Formula; Case; Theory; Remark; Share of the named motion in the band [%]
amorphous SiO2 surface carrying 4.1 × 10¹⁴ OH/cm²; "band of the twist of CH2 bonded to C and N (mixed with the umbrella of CH3 bonded to C; the higher in wavenumber of 2 such; one mode per cell) at the reacting site after the step O-H* + SiMe3(NEt2) → O-SiMe2(NEt2)* + CH4, 1.5 nm² cell"; r2SCAN+rVV10; "one small patch, and a learned potential made the glass; the product may have lower forms"; 61